{"formula": "FeBe3", "sg": "Pm-3m", "case": "(100) surface", "xc": "r²SCAN", "surface energy [J/m²]": 2.8}
{"formula": "Ag2HgGeSeS3", "sg": "Pmn21", "case": "(110) surface", "xc": "r²SCAN", "surface energy [J/m²]": 0.2}
{"formula": "BaZrTe3", "sg": "Pnma", "case": "(102) facet", "xc": "r²SCAN", "surface energy [J/m²]": 0.3}
{"formula": "Pd3AgBi", "sg": "P21/m", "case": "(011) surface", "xc": "GGA-PBEsol", "surface energy [J/m²]": 1.2}
{"formula": "ThHg6", "sg": "R-3", "case": "(11-20) facet", "xc": "r²SCAN", "surface energy [J/m²]": 0.5}
{"formula": "Ag2Ga2TeS3", "sg": "C2", "case": "(11-1) facet", "xc": "r²SCAN", "surface energy [J/m²]": 0.4}
{"formula": "Ag2ZnIn2S5", "sg": "Cm", "case": "(312) facet", "xc": "r²SCAN", "surface energy [J/m²]": 0.5}
{"formula": "NaBaB12", "sg": "Fm-3m", "case": "(100) facet", "xc": "r²SCAN", "surface energy [J/m²]": 2.0}
{"formula": "Ga8SiO14", "sg": "Pmc21", "case": "(010) facet", "xc": "r²SCAN", "surface energy [J/m²]": 1.6}
{"formula": "CaCd3O4", "sg": "Imm2", "case": "(101) facet", "xc": "r²SCAN", "surface energy [J/m²]": 0.8}
{"formula": "LuMoO4", "sg": "C2/c", "case": "(110) facet", "xc": "r²SCAN", "surface energy [J/m²]": 1.2}
{"formula": "Cs3MnBr5", "sg": "I4/mcm", "case": "(310) facet", "xc": "r²SCAN", "surface energy [J/m²]": 0.2}
{"formula": "Ta12WO33", "sg": "C2", "case": "(110) surface", "xc": "r2SCAN+rVV10", "surface energy [J/m²]": 1.2}
{"formula": "hexagonal BiPO4", "sg": "P3121", "case": "(21-30) surface", "xc": "r2SCAN+rVV10", "surface energy [J/m²]": 0.8}
{"formula": "HgTeO3 (mercury(II) tellurite)", "sg": "P-1", "case": "(011) facet", "xc": "r²SCAN", "surface energy [J/m²]": 0.2}
{"formula": "LaCuSi", "sg": "P63/mmc", "case": "(20-23) surface", "xc": "GGA-PBEsol", "surface energy [J/m²]": 1.3}